Calculated properties

We ran PBEsol ΔSCF on HSE06 geometries on an O atom (bonded to 2 Hf at 2.02 to 2.06 Å and 1 In at 2.04 Å; 3.1 Å from the defect's centre; 1.2 Å into the amorphous HfO2 from the interface) at interstitial H (charge +1; 1.0 Å into the amorphous In2O3 from the interface) in a stack of amorphous HfO2 film on amorphous In2O3 (remark: atoms' shifts narrowly missed their lab check; one small model of the interface) and found that its core-level O 1s binding-energy shift (relative to the same atom without the defect) is 0.36 eV, its initial-state part of the O 1s shift (relative to the same atom without the defect) is 0.31 eV and its final-state (screening) part of the O 1s shift (relative to the same atom without the defect) is 0.05 eV. We ran DFT (r2SCAN) on WC-type TaN with Cu substituted on Ta sites at the (10-12) twin boundary (Ta substitutional site, 1.1 Å off the boundary plane, 1 solute/0.69 nm²) (remark: not checked against measurements) and found that its segregation energy from a substitutional site in bulk TaN (negative if bound) is -0.39 eV.